Computed values

compound  space group  case  theory  remark  result
(001) CsTl4I5 surface  Immm  12.5 Å thick layer  HSE06  -  calculated band gap 3.34 eV
CdIn2O4  I4_1/amd  Si atom occupying an O lattice site (Si_{O}), substituted fraction x = 1/16  PBEsol+SOC  doubtful: the moment doesn't fit the electron count, so bands are partly filled on this k-mesh  net spin moment of the cell 0.554 μB; largest spin moment on one atom 0.109 μB; largest orbital moment on one atom, in size 0.003 μB
Hf2SnS4Se2  P-3m1  P substituting for Se, 1 in 8  rVV10  -  substitution energy 1.41 eV
(010) Ga2AlP3 surface  Cc  5.8 Å thick layer  r2SCAN  -  electron affinity 4.92 eV
In3SbTe2  Immm  (100) surface, 4.3 Å film  r2SCAN+SOC  doubtful  work function 4.55 eV
VCo2Pt  R-3m  -  PBEsol  doubtful  lattice constant a 5.197 Å; lattice constant c 18.45 Å
(110) MgIrCoAl surface  F-43m  4.2 Å thick layer  r2SCAN+SOC  -  calculated band gap 0.00 eV
(100) Fe4Pt4Ni surface  I4/mmm  12.1 Å thick layer  MACE-MPA-0 (machine-learned potential)  -  surface energy 2.19 J/m2